compound; symmetry; functional; result; experiment
Heusler Ni2FeAl; -; DFT-r2SCAN; "Ni 3d contribution to N(E_F) in states per eV per Ni atom 0.92; Fe 3d contribution to N(E_F) in states per eV per Fe atom 1.33; Al 3p contribution to N(E_F) in states per eV per Al atom 0.38"; -
hexagonal KPbP; P6_3mc; r2SCAN+rVV10; "average Bader volume per K atom 22.6 Å^3; average Bader volume per Pb atom 36.6 Å^3; average Bader volume per P atom 32.5 Å^3"; -
MnF2; Pbcn; DFT-HSE06; largest magnitude of the magnetisation integrated over one Mn-centred atomic sphere 4.25 Bohr magnetons; MnF2 (rutile, P42/mnm): ordered moment = 5 μB (for Mn)
monoclinic AsTeO5; C2/c; DFT-r2SCAN; formation energy per atom -1.02 eV/atom; -